First-principles data

formula, case, theory, remark, result
an isolated pair of neutral Ru and Rh atoms, "lowest electronic state found, relative to the separate atoms", scalar-relativistic PBE0, not checked against measurements, interaction energy ΔE_int at 0.7 Å 944.3 eV; interaction energy ΔE_int at 0.8 Å 543.1 eV; interaction energy ΔE_int at 0.9 Å 316.2 eV; interaction energy ΔE_int at 1 Å 187.7 eV; interaction energy ΔE_int at 1.1 Å 112.0 eV; interaction energy ΔE_int at 1.2 Å 66.44 eV
vacuum-separated ZrO2 (101) slab containing 8 cation planes and constructed from the non-centrosymmetric orthorhombic structure (space group Pca2_1), "c as the polar axis, uptake of 3 H2O per surface plus transfer of 1 H⁺ from the positive to the negative surface, cell area 37 Å²", r2SCAN+rVV10, not checked against measurements, "interplanar spacing of cation planes 7 and 8, indexed from the surface the polarization points toward 1.800 Å"